Computed values

formula	symmetry	case	method	remark	smallest-magnitude principal value of the ⁸⁹Y hyperfine tensor [MHz]	intermediate-magnitude principal component of A(⁸⁹Y) [MHz]	largest-magnitude principal value of the ⁸⁹Y hyperfine tensor [MHz]
alpha-aluminum oxide	R-3c, #167	complex formed by Y on the Al site and Y on the Al site, charge -1, spin 1/2, about C1 symmetry, nucleus: Y with 7 O at 2.08 to 3.05 Å, part of the defect and with the most spin	hybrid DFT (HSE06)	hardly checked against measurements for such a metal; the orbital term is left out, and may be large; the isotropic part lacks core polarization	-71.5	-79.0	-97.4